Calculated properties

Formula  Case  Functional  Remark  Result
monoclinic HfO2(-111) fluorinated to 18.3 F atoms/nm²  C atom (in CH3Al; bonded to 3 H and Al) of reacted AlMe3 (split into CH3Al (on F) and C2H6 (with no bond to the surface)), θ = 0.76 nm⁻²  HSE06 ΔSCF on r²SCAN+rVV10 geometries  not checked against measurements; the surface is metastable, as it has a lower form; other products may be lower  C 1s CLS (reference: C bonded to 3 H and Al in TMAl gas) 1.48 eV
bare Ru(0001) slab  C atom (bonded to H, 2 C and Ru; one of 4 alike) of intact adsorbed tricarbonyl(1,3-cyclohexadiene)ruthenium, θ = 0.99 nm⁻²  PBEsol ΔSCF on r²SCAN+rVV10 geometries  not checked against measurements; at best metastable, as a reacted form is lower; a charge-transfer final state, so the main line may lie higher  core-level C 1s binding-energy shift (relative to C bonded to H, 2 C and Ru in gaseous Ru(chd)(CO)3, 1.43, 1.51 and 2.22 Å from its heavy neighbours, after adding the adsorbate-free surface's work function) -1.04 eV